Simulation summary

1. ordered LuSb₀.₇₅P₀.₂₅ (No. 221): DFT-r2SCAN (remark: doubtful: the k-points may have missed a band edge, or a crossing of bands) calculated max. energy gap near EF 0.290 eV, calculated electronic gap between occupied and empty levels 0.290 eV
2. Si4GeC3 (P-43m), P substituting for Ge, 1 in 4: PET-OMat-S (machine-learned potential) substitutional energy -2.02 eV